1. Sc4CoBi (C2/c): DFT-r2SCAN B 58.7 GPa
2. beta-tripotassium hexafluoroaluminate (I4/m): DFT-r2SCAN B 43.1 GPa
3. Hf2PtCu3 (P4mm): DFT-r2SCAN B 160 GPa
4. YTa2Ru3 (P4/mmm): DFT-r2SCAN B 186 GPa
5. SrZr4(PO4)6 (R-3): DFT-r2SCAN B 60.1 GPa
6. ErTaO4 (P2/c): DFT-r2SCAN B 155 GPa
7. Tm2YbS4 (Pnma): DFT-r2SCAN B 73.5 GPa
8. Mg2MoPt9 (P4/mmm): DFT-r2SCAN B 227 GPa
9. 6H-Ba4Ta2O9 (P6_3/m): DFT-r2SCAN B 81.2 GPa
10. Ti2Te3 (R-3): r2SCAN+rVV10 B 50.4 GPa
11. C3H14FInN2O6P2 (P-1): r2SCAN+rVV10 B 27.7 GPa
12. Re2Co21B6 (Fm-3m): DFT-r2SCAN B 261 GPa
13. YAgS2 (P2/m): DFT-r2SCAN B 46.6 GPa
14. BaAgAuGeSe4 (C2): r2SCAN+rVV10 B 32.9 GPa
15. Rh5GaB2 (Immm): DFT-r2SCAN B 233 GPa
16. Ag2SnF6 (P2_1/c): DFT-r2SCAN B 17.6 GPa